compound  symmetry  experiment  theory  energy of formation [eV per atom]
Ho₂OsGe₂  C2/m  -  r2SCAN  -0.79
Li₅BiS₄  R-3m  -  r²SCAN+rVV10  -1.23
CeIrAl4  Cmcm  -  r2SCAN  -0.72
Lu2ScTl3  Cmmm  -  r2SCAN  -0.33
Sc₂OCl  P-3m1  -  HSE06+D3  -2.36
B19 TiAu  Pmma  -  r2SCAN  -0.48
Ni₃O₄  Cmmm  -  r²SCAN+U+rVV10  -1.04
MnFeF₆  P2/c  -  r²SCAN+U  -2.68
olivine FePO4  Pnma  formation enthalpy -299.6 kcal/mol (heterosite)  r²SCAN+U  -2.19
K₂SiTe₃  C2/m  -  r2SCAN  -0.79
LiHCl2  Cm  -  optB86b-vdW  -1.28
MgZrSe₂  P6₃/mmc  -  r2SCAN  -1.43
vacancy-ordered double perovskite rubidium hexabromoplatinate  -  -  PBE  -1.03
NaLu5Ti2O12  P-1  -  r²SCANh  -3.56
Cs₃NbO₂(O₂)₂  P-42m  -  r2SCAN  -1.85
CdV2O4  I41/amd  -  PBE  -1.89
CaLaV₂O₆  Imm2  -  r2SCAN  -3.16
RbYHgTe₃  Cmcm  -  r2SCAN  -1.17
BaMnSi₂O₆  Pmn2₁  -  r²SCAN+U  -2.96
Cs5H23  P3  -  r2SCAN  -0.07
Li₃TbHg₄  Im-3m  -  r2SCAN  -0.35
PbB6O10  C2  PbB6O10 (phase not stated): formation enthalpy -1003 kcal/mol (polycrystal, 298 K, solution calorimetry)  r2SCAN  -2.39
TaRhGe  Pnma  -  r2SCAN  -0.59
Ga₅Al(BO₃)₆  P-1  -  r2SCAN  -2.44
cubic sodium thiophosphate  -  -  r2SCAN  -1.05
Fe₃Ge₂Sb  P6/mmm  -  r2SCAN  0.06
KPt6TlB2  P6/mmm  -  r2SCAN  -0.32
Ag2PdCl6  P-31m  -  r²SCAN+rVV10  -0.66
Na5Ag2Cl7  I4/mmm  -  r²SCAN+rVV10  -1.72
EuZn₂P₂  P-3m1  -  r2SCAN  -0.86
molybdenum ferrite  P4₁22  -  HSE06  -1.68
rock-salt tin telluride  -  formation enthalpy -0.316 eV/atom (cubic)  PBE  -0.29